{"formula": "monoclinic TaNbW2S2O6", "sg": "Cm, #8", "xc": "r²SCAN", "mean O–neighbor distance (3 nearest neighbors) [angstrom]": 2.073, "mean S–neighbor distance (3 nearest neighbors) [angstrom]": 2.385}